{"compound": "Pd3PtS4", "space_group": "P4_2/m, #84", "method": "DFT (r2SCAN)", "formation energy [eV/atom]": -0.48}
{"compound": "ZnFe2(SeO3)4", "space_group": "Pc, #7", "method": "r2SCAN+U", "formation energy [eV/atom]": -1.21}
{"compound": "Ba2MgPd2", "space_group": "R-3m, #166", "method": "r2SCAN+rVV10", "formation energy [eV/atom]": -0.48}
{"compound": "(InxLa1−x)2O3 (x = 0.375)", "space_group": "Ia-3, #206", "system": "random solid solution", "method": "DFT (r2SCAN)", "remark": "The cell didn't keep the structure that is given, since its atoms moved up to 0.9 Å from their sites, so its values are those of a distorted form", "formation energy [eV/atom]": -2.92}
{"compound": "SrSb2F12", "space_group": "C2, #5", "method": "r2SCAN+rVV10", "formation energy [eV/atom]": -2.88}
{"compound": "Sr1.5Ca1.5SiO", "space_group": "Pnma, #62", "system": "random solid solution", "method": "r2SCAN+rVV10", "formation energy [eV/atom]": -1.58}
{"compound": "Hf2Co12P7", "space_group": "P-6, #174", "method": "DFT (r2SCAN)", "formation energy [eV/atom]": -0.70}
{"compound": "SnS1.481Te0.519", "space_group": "P-3m1", "system": "random alloy", "method": "r2SCAN+rVV10", "formation energy [eV/atom]": -0.39}